Computed values

## bare Mo(110), surface Mo atom (bonded to 10 Mo, and to Cl and Ti of the adsorbate; 0.1 Å above the adsorbate-free surface's top heavy atom; one of 2 alike) beside the adsorbed product of the step TiCl2* → TiCl* + Cl* (earlier: TiCl4 dissociates at its bond to Cl, then the fragment gives Cl to the face), coverage 0.89 per nm²
r2SCAN+rVV10 results
remark: the product may have lower forms
smallest bonded Mo–Mo distance: 2.64 angstrom
longest Mo–Mo bond length: 3.20 angstrom
r(Mo_surf–Cl_ads): 2.51 angstrom
r(Mo_surf–Ti_ads): 2.93 angstrom